Computed values

compound	method	energy referenced to the starting point [eV]
Si: the Si(001) surface with 6 O added, structure 3fc494	PBEsol	1.56